Calculated properties

- InSnF3 in P4/nmm: r²SCAN CBM effective mass 0.64 m0
- YRhSi3 in I4mm, (101) surface: r²SCAN γ$_{surf}$ 1.39 J/m²